Calculated properties

When ScCu4P2 in P4_2/mnm is calculated with r2SCAN, the mean atomic volume is 13.2 Å3/atom.

We ran r2SCAN on Cr6C5 in C2/m and found that its mean atomic volume is 9.6 Å3/atom.

We ran r²SCAN+rVV10 on lithium hafnium chloride in P-31m and found that its mean atomic volume is 21.1 Å3/atom.

When Ti3Mn2Si3 in P6_3/mcm is calculated with r2SCAN, the mean atomic volume is 13.6 Å3/atom.

We ran r²SCAN+rVV10 on CsRbGdLuO4 in Pmma and found that its mean atomic volume is 17.4 Å3/atom.

When InAs3O6 in P2_1 is calculated with r2SCAN, the mean atomic volume is 17.9 Å3/atom.

We ran r2SCAN on CsSc4SiO2Te2 in P4/mmm and found that its mean atomic volume is 23.4 Å3/atom.

When Rb3GdSc2O6 in P6_322 is calculated with r2SCAN, the mean atomic volume is 15.6 Å3/atom.